Within DFT-r2SCAN, AlGa3P2As2 in Cm is found to have a mean distance from the Al site to its 4 nearest neighbours of 2.406 Å.
Within DFT-r2SCAN, NaAlAs in C2/m is found to have a mean distance from the Al site to its 4 nearest neighbours of 2.567 Å.